{"compound": "hydroxylated (0001) surface of α-quartz SiO₂ with 9.7 geminal silanol groups nm⁻²", "system": "etch step (*O)2Si(OH)2 + HF(g) + NH3(g) → (*O)SiF(OH)2 + *OH + NH3(g) (HF breaking the Si-O back bond, with NH3 as the proton's relay), periodic surface cell, 1.44 nm² in area", "method": "transition-state theory on RPBE//r²SCAN+rVV10", "remark": "r2SCAN+rVV10 missed its lab check on barriers; a lower path may exist; the products lie above the transition state", "log10 of the surface reaction rate constant in s⁻¹ at 25 °C, from the adsorbed state": -24.5, "log10 of the surface reaction rate constant in s⁻¹ at 250 °C, from the adsorbed state": -9.1, "log10 of the surface reaction rate constant in s⁻¹ at 600 °C, from the adsorbed state": -0.9}
{"compound": "adsorbate-free Ru(0001)", "system": "reaction Et* + H* → C2H6 (ligand's removal by adsorbed hydrogen; following C2H6 → Et* + H*), slab model with a 1.01 nm² lateral cell", "method": "transition-state theory on RPBE//r²SCAN+rVV10", "remark": "not checked against measurements", "log10[k(100 °C)/s⁻¹]": 3.4, "log10[k(200 °C)/s⁻¹]": 5.7, "log10[k(300 °C)/s⁻¹]": 7.2, "log10[k(400 °C)/s⁻¹]": 8.2}
{"compound": "Ge(100)-(2×1) surface with every surface dimer terminated by one Br per atom", "system": "etch step (*Ge)2(*GeBr)GeBr → the surface without it + GeBr2(g) (GeBr2 leaving, with its neighbour's Br), periodic surface cell, 1.28 nm² in area", "method": "transition-state theory on HSE06-D3(BJ)//r²SCAN+rVV10", "remark": "r2SCAN+rVV10 missed its lab check on barriers; for the first to leave a perfect terrace; the products lie above the transition state", "lg(k/s⁻¹) for passage over the barrier at 25 °C": -39.2, "lg(k/s⁻¹) for passage over the barrier at 250 °C": -15.9, "lg(k/s⁻¹) for passage over the barrier at 600 °C": -3.5}
{"compound": "Si(100)-(2×1) surface with every surface dimer terminated by one Cl per atom", "system": "etch step (*Ge)(*Si)(*SiCl)SiCl → the surface without it + SiCl2(g) (SiCl2 leaving, with its neighbour's Cl; Ge in place of one of the site's Si neighbours), periodic surface cell, 1.18 nm² in area", "method": "transition-state theory on rev-vdW-DF2//r²SCAN+rVV10", "remark": "r2SCAN+rVV10 missed its lab check on barriers; for the first to leave a perfect terrace; the products lie above the transition state", "lg(k/s⁻¹) for passage over the barrier at 25 °C": -55.7, "lg(k/s⁻¹) for passage over the barrier at 250 °C": -25.4, "lg(k/s⁻¹) for passage over the barrier at 600 °C": -9.2}